First-principles data

- reaction Cu(hfac)2* → Cu(CF3C(O)CC(CF3)O)(hfac)* + H* on Al-terminated θ-CuAl2(001) precovered with 3.8 C2H5 per nm², 1.83 nm² cell, hfac: hexafluoroacetylacetonate: RPBE//rev-vdW-DF2 (remark: the barrier may be too high, as the path starts above the reactants' lowest state; the layer rearranges into a higher form than its reference, and a lower one may exist) apparent activation barrier, referenced to the gas-phase reactant 3.14 eV
- surface reaction HI(ads) → H(ads) + I(ads) on tetragonal MoSi₂(112) (Si-terminated, O precoverage 14.5 nm⁻²), periodic surface cell of 1.24 square nanometres: RPBE//rev-vdW-DF2 (remark: the layer has a lower arrangement that the search missed; the surface itself rearranges; may include a further rebuilding of the surface; any barrier to entering the layer is left out) apparent activation barrier, referenced to the gas-phase reactant 0.03 eV
- the reaction SiFI3* → SiI3* + F* on Si-terminated C54-TiSi2(111): RPBE//rev-vdW-DF2 (remark: the path may rise further; only an estimate, as no saddle converged; further bonds break past the saddle) apparent activation barrier, referenced to the gas-phase reactant 0.79 eV
- dissociation of adsorbed CH₃OH into adsorbed CH₂OH and H on Ru(0001) at an EtCp precoverage of 1.9 nm⁻², periodic surface cell of 1.59 square nanometres: RPBE//rev-vdW-DF2 (remark: any barrier to entering the layer is left out) apparent activation barrier, referenced to the gas-phase reactant 1.29 eV
- Mo(N(CH₃)₂)4* → Mo(CH₃NCH₂)(N(CH₃)₂)3* + H* on Si-precovered Mo(110) (11.4 Si/nm²), periodic surface cell of 1.75 square nanometres: rev-vdW-DF2 (remark: this method missed its lab check on clean surfaces' barriers) apparent activation barrier, referenced to the gas-phase reactant -0.98 eV
- the reaction cyclo[CH2CH2CH2CH2CH2CH2]* → cyclo[CH2CH2CH2CH2CH2CH]* + H* on Ir(111): RPBE//rev-vdW-DF2 apparent activation barrier, referenced to the gas-phase reactant 1.25 eV
- the reaction RhCl(PF3)2* → Rh(PF3)2* + Cl* on Rh(111) precovered with 5.1 H per nm², 1.57 nm² cell: optB88-vdW//rev-vdW-DF2 (remark: the same calculation in rev-vdW-DF2 missed its lab check on clean surfaces' barriers) apparent activation barrier, referenced to the gas-phase reactant -3.22 eV, change in transition-state energy from the clean surface, with both energies relative to the gas 0.11 eV
- AlH₂(CH₃)* → AlH₂* + CH₃* on Al/Ir-terminated IrAl(110): r²SCAN+rVV10//rev-vdW-DF2 (remark: the same calculation in rev-vdW-DF2 missed its lab check; the barrier may be far too high, as the path may not begin at the reactant's lowest pose) apparent activation barrier, referenced to the gas-phase reactant -2.88 eV